Calculated properties

binary-encounter-Bethe (BEB) theory on G0W0 levels//ωB97X-D3(BJ) run on gaseous AlMe2(SMe), name: (methanethiolato)dimethylaluminium (remark: not checked against measurements) finished: Maxwellian-averaged ionization rate coefficient at an electron temperature of 2 eV = 5.9e-16 m³/s, Maxwellian-averaged ionization rate coefficient at an electron temperature of 3 eV = 4.5e-15 m³/s, Maxwellian-averaged ionization rate coefficient at an electron temperature of 5 eV = 2.7e-14 m³/s, Maxwellian-averaged ionization rate coefficient at an electron temperature of 10 eV = 1.3e-13 m³/s